Compound & Space group & Case & Theory & Remark & Result \\
\hline
Al & Fm-3m, No. 225 & freestanding 0.92-nm-thick (111)-oriented thin film, 4 atomic layers, 300 K, current along [1-21] & PBEsol on rescaled r2SCAN geometries & not checked against measurements & ballistic conductance per width 16.5 G₀/nm; ballistic conductance per cross-sectional area 1.38 ×10¹⁵ S/m²; ratio to the bulk's ballistic conductance per area 0.921; ratio to the bulk's conductivity (at the same constant relaxation time) 0.758 \\
SiCl4 on the Si-terminated (10-12) surface of NbSi2 & - & - & optB88-vdW//rev-vdW-DF2 & the same calculation in rev-vdW-DF2 missed its lab check & adsorption energy (negative if bound) -0.52 eV; formation energy (against HCl(g), SiH4(g) and H2(g)) -3.77 eV \\
CH2CCHCCH adsorbed on Al/Ir-terminated IrAl(110) & - & - & detailed balance with unit sticking on r2SCAN+rVV10//rev-vdW-DF2 & the same calculation in rev-vdW-DF2 missed its lab check on binding energies & log10 of the desorption rate constant in s⁻¹ (200 °C) -22.4; log10 of the desorption rate constant in s⁻¹ (300 °C) -14.9; log10 of the desorption rate constant in s⁻¹ (400 °C) -9.7 \\
bare TiN(100) versus amorphous SiO2 with 4.1 OH per nm² & - & initial uptake of RuO4 with no inhibitor, precursor at 10 Pa & transition-state theory on rev-vdW-DF2//r2SCAN+rVV10 (no better than guessing on published processes) & this method missed its lab check on sticking probabilities; first steps on ideal surfaces, not a film's selectivity; one patch of a glass that a learned potential made; the limits are for a further step that takes 1 s or no time; the slab has a lower form; this approach missed its lab check on selectivity; uptake on TiN(100) may be too high & lower limit of log10 of the uptake rate on TiN(100) over that on SiO2 (150 °C) 12.2; lower limit of log10 of the uptake rate on TiN(100) over that on SiO2 (250 °C) 10.7; lower limit of log10 of the uptake rate on TiN(100) over that on SiO2 (350 °C) 9.6; upper limit of log10 of the uptake rate on TiN(100) over that on SiO2 (150 °C) 24.7; upper limit of log10 of the uptake rate on TiN(100) over that on SiO2 (250 °C) 23.1; upper limit of log10 of the uptake rate on TiN(100) over that on SiO2 (350 °C) 21.9 \\
ZrB2 & P6/mmm, No. 191 & AlB2-type structure, in shear on (11-22) along [11-2-3], other stresses relaxed & GGA-PBEsol & the same calculation in r2SCAN missed its lab check; in r2SCAN an instability sets in before the peak & ideal shear strength (first peak of the true stress) 47.0 GPa \\
low-density a-InGaZnO4 (ρ = 5.53 g/cm³) & - & In atom (bonded to 5 O at 2.05 to 2.29 Å), defect-free, quenched sample 5 & LAK on r2SCAN geometries & such values missed their lab check, which had only other elements; a learned potential made the glass & quadrupole coupling C_Q of ¹¹⁵In -247 MHz \\
amorphous phase of In-Ga-Zn-O with 5:1:3 cation stoichiometry & - & O atom (bonded to 4 In at 2.14 to 2.47 Å), defect-free, quenched sample 4 & LAK on r2SCAN geometries & such values missed their lab check; a learned potential made the glass & quadrupole coupling C_Q of ¹⁷O -3.30 MHz \\
hydroxylated α-Al2O3(0001), with 15.3 bridging OH per nm² & - & surface O atom (bonded to Al, and to Mo of the adsorbate; 0.6 Å above the adsorbate-free surface's top heavy atom) beside the adsorbed product of the step O-MoF5* + H2O → O-MoF4(OH)* + HF (earlier: MoF6 binds at O-H and loses F as HF), coverage 0.73 per nm² & PBEsol ΔSCF on r2SCAN+rVV10 geometries & its lab check passed, but had no case like this; the product may have lower forms; less sure, as electrons probably drifted into a level that the hole pulls down & core-level O 1s binding energy (from the vacuum level of the adsorbate-free surface, calibrated to one measured line) 536.03 eV; core-level O 1s binding-energy shift (relative to the substrate's own line) 1.69 eV \\
H-covered W(110) at a coverage of 1.2 H atoms/nm², starting from the clean surface & - & 0.85 nm² cell & r2SCAN+rVV10 & from a provisional projection & mean H-W ICOHP (added H bonded to 3 W) -1.66 eV; mean H-W bond order ICOBI (added H bonded to 3 W) 0.22 \\
wurtzite AlN & P63mc, No. 186 & Si(N), charge +2, spin 3/2, about C3v symmetry, nucleus: Al with 4 N at 1.86 to 1.90 Å, 4.9 Å from the atom with the most spin, mean of 6 alike & HSE06 & the isotropic part lacks core polarization & isotropic ²⁷Al hyperfine coupling a 2.24 MHz; axial ²⁷Al hyperfine coupling b (A∥ = a + 2b) 0.58 MHz \\
isolated Al⁰–Ti⁰ atom pair & - & lowest electronic state found, relative to the separate atoms & scalar-relativistic r2SCAN & not checked against measurements & interaction energy (0.15 Å apart) 10030.7 eV; interaction energy (0.2 Å apart) 5737.2 eV; interaction energy (0.25 Å apart) 3616.9 eV; interaction energy (0.3 Å apart) 2471.3 eV; interaction energy (0.35 Å apart) 1730.2 eV; interaction energy (0.4 Å apart) 1210.3 eV \\
diamond cubic Si & - & I(Si) & HSE06 & - & highest stable charge 2 e; lowest stable charge 0.00 e \\
NH3 on the fluorinated rutile GeO2(110) surface carrying 5.6 terminal and 5.6 bridging F atoms per nm² & - & coverage 0.93 per nm², intact & r2SCAN+rVV10 & - & net Bader charge on the adsorbate 0.08 e; vacuum level shift on adsorption -0.62 eV \\
cleavage of iodine from surface-bound SiI2CH2CHCH2, with SiICH2CHCH2 and I both staying adsorbed, on CoSi2(111) terminated by silicon & - & - & RPBE//rev-vdW-DF2 & not checked against measurements & reaction energy (each species adsorbed separately) -0.29 eV \\
amorphous phase of In-Ga-Zn-O with 2:1:1 cation stoichiometry & - & O atom (bonded to 4 In at 2.14 to 2.42 Å), defect-free, quenched sample 6 & r²SCAN & such values missed their lab check; a learned potential made the glass & quadrupole coupling C_Q of ¹⁷O -3.11 MHz; field-gradient asymmetry η 0.85 \\
bare Ir(111) & - & O atom (in Cl3OW; bonded to W, and to Ir of the surface) of reacted WOCl4 (split into Cl3OW (on Ir) and Cl (on Ir)), coverage 0.98 per nm² & PBEsol ΔSCF on r2SCAN+rVV10 geometries & its lab check passed, but had no case like this; other products may be lower & core-level O 1s binding energy (from the Fermi level, calibrated to one measured line) 530.50 eV \\